DFT results

Crystal  Space group  System  Method  Remark  Result
TaZrMo2P4 (tantalum zirconium molybdenum phosphide)  Amm2  -  BEEF-vdW  -  mean density of states in a window of roughly ±0.2 eV centred on E_F 0.329 states/eV per atom
Pb3O4 (lead oxide)  Pbam  +3% uniaxial strain along [010]  hybrid DFT (HSE06)  -  theoretical minimum direct energy gap 2.579 eV
LiCdBO3  P-1  -  DFT (r2SCAN)  -  wavenumber of the lowest-lying optical phonon at the Brillouin zone centre (negative if imaginary) 72.11 1/cm; average high-frequency dielectric constant 3.118; static refractive index n(0) averaged over directions 1.766
ZnAl2B6  P6/mmm  -  PET-OMat-S (machine-learned potential)  -  compression modulus 178 GPa
Cr-Ga compound CrGa4  Im-3m  -  DFT (r2SCAN)  doubtful  mean density of states in a window of roughly ±0.4 eV centred on E_F 0.173 states/eV per atom
Sc4Ga3N7  R-3m  -  hybrid DFT (HSE06)  -  theoretical energy gap 1.40 eV
SrK2SiS3Se  P1  -  TASK  -  electron effective mass 0.74 mₑ
Ba4MnZn3Ge4  I-42m  -  DFT (r2SCAN)  -  mean density of states in a window of roughly ±0.4 eV centred on E_F 0.187 states/eV per atom; spin polarization near E_F 13.50 %; largest local magnetic moment (spin contribution) 4.201 μ_B
MoRu2Ni  P-6m2  at 6 GPa  DFT (PBEsol)  -  mean density of states in a window of roughly ±0.2 eV centred on E_F 1.274 states/eV per atom; mean Fermi speed 3.174 10⁵ m/s; Drude plasma energy ħω_p averaged over directions 6.137 eV; ab-plane unscreened plasma frequency 6.394 eV; unscreened plasma frequency along c 5.588 eV; direction-averaged ρλ 5.566 10⁻¹⁶ Ω m²
Fe-Pd-Al compound FePdAl2  P4/mmm  -  MACE-MPA-0 (machine-learned potential)  -  C44 105.5 GPa; ν (Hill average) 0.281; aggregate compressional wave velocity V_P 6.523 km/s; shear sound speed (polycrystalline) 3.600 km/s; θ_D from the mean sound velocity 509.5 K
stannite Ag2CoSnS4  -  -  r²SCAN+rVV10  not the ground state  magnetization M 0.38 Bohr magnetons per atom
Ag2HgGeSe2Te2  Fmm2  -1.5% uniaxial strain along [100]  DFT (PBEsol)  -  strain-induced change in total energy 0.684 meV atom⁻¹; stress along the uniaxial loading direction (positive for tension) -0.517 GPa
Sc2AlN  P63/mmc  -  hybrid DFT (HSE06)  -  wavenumber of the lowest-lying optical phonon at the Brillouin zone centre (negative if imaginary) 89.26 1/cm
In3Ga5Sb8 (indium gallium antimonide)  I-4m2  -  DFT (r2SCAN)  -  isotropic average of the lattice thermal conductivity tensor at 300 K 14.03 W/m-K; κ_L perpendicular to c at 300 K 14.25 W/m-K; phonon thermal conductivity along the c-axis at 300 K 13.60 W/m-K; mean κ_lat of the monoisotopic crystal at T = 300 K 14.16 W/m-K
BaCa3Te4 (barium calcium telluride)  Pm-3m  -  PBEsol+D3  -  arithmetic mean of the Voigt and Reuss shear moduli 23.10 GPa; Young's modulus (Voigt–Reuss–Hill average) 58.21 GPa; C11 100.8 GPa; C12 10.23 GPa; C44 14.19 GPa
Cs2OsO2F4  C2/m  -  DFT (r2SCAN)  -  atomic volume 18.8 Å³/atom
Ca6TiS8 (calcium titanium sulfide)  Fm-3m  -  PET-OMat-S (machine-learned potential)  -  arithmetic mean of the Voigt and Reuss shear moduli 33.97 GPa; Young's modulus (Voigt–Reuss–Hill average) 83.59 GPa; C11 108.9 GPa; C12 23.09 GPa; C44 29.04 GPa; ν (Hill average) 0.231
Al2PSb  P-4m2  -2% biaxial strain in the (110) plane  hybrid DFT (HSE06)  -  theoretical energy gap 1.12 eV
Mo7Ge (molybdenum germanide)  Pm-3  -  OFR2  -  atomic volume 15.4 Å³/atom
CuYTe2 (copper yttrium telluride)  R3m  -  rVV10  -  atomic volume 33.1 Å³/atom
Cr-Zn-Al compound CrZnAl2  I-4m2  on the lattice of WZnAl2  hybrid DFT (HSE06)  -  magnetization M 0.71 Bohr magnetons per atom
Ca-La-Co-Ni compound Ca2La4CoNi3  Cm  -1% biaxial strain in the (001) plane  DFT (r2SCAN)  -  longest Ca bond length in the first coordination shell 3.549 Å; perpendicular strain ε_⊥ along the (001) normal 1.237 %
BaAl2AgSi (barium aluminum silver silicide)  I4mm  -  SOGGA  -  mean density of states in a window of roughly ±0.2 eV centred on E_F 0.291 states/eV per atom
BaSrCu2S2F2  P4mm  -  r²SCAN+D4  -  hole effective mass (harmonic mean over directions) 1.031 mₑ